Simulation summary

Crystal, Symmetry, Theory, Remark, ΔH_mix relative to Sr2SI2 (P-3m1) and Sr2SeI2 (P-3m1) [meV/atom]
Sr4SeSI4, C2/m, Hartree-Fock, doubtful: it includes the strain energy of another functional's geometry, 2.029